Computed values

Ti₂SnRu₃O₁₂ (I4₁md, #109) was studied in r2SCAN+U, where its formation energy equals -2.03 eV per atom.